DFT results

Q: What does r²SCAN give for the (10-10) surface of Ba3P6O6N8 (P-3) (ending in P over O)?
A: The empty surface states below conduction bottom is 1.47 eV and the tensile surface stress averaged over directions is 0.0 N/m.

Q: What does HSE06 give for Si-site P neighboring a H interstitial defect in β-Si3N4 (remark: shallow levels aren't counted)?
A: The highest stable charge is 2 e.